According to r2SCAN+rVV10, H_i• bound to lattice nitrogen at the (10-10) 180° domain boundary of wurtzite AlN (IDB*-type inversion domain wall (zigzag), defect in the +1 charge state, areal defect density 1/185 Å⁻²) has a shortest bond distance around H at the energetically preferred domain-wall site of 1.02 Å, a H Bader charge at the energetically favoured wall site of 0.27 e, a shortest bond length of H in the energetically favoured domain of 1.01 Å and a H Bader charge in the more stable domain of 0.23 e.
At the r2SCAN+rVV10 level, an interstitial proton attached to O at the 180° domain wall lying in the (100) plane of the polar o-phase (Pca2₁) of HfO₂ (with the tetragonal pattern reversed and the polar layers in register, charge +1, defect at (0.25, 0.75, 0.25) of the non-polar parent's cell, 3-fold O site, one defect per 51 Å² of wall) shows a shortest bond distance around H at the energetically preferred domain-wall site of 0.97 Å, a H Bader charge at the energetically favoured wall site of 0.57 e, a shortest bond length of H in the energetically favoured domain of 0.97 Å and a H Bader charge in the more stable domain of 0.58 e.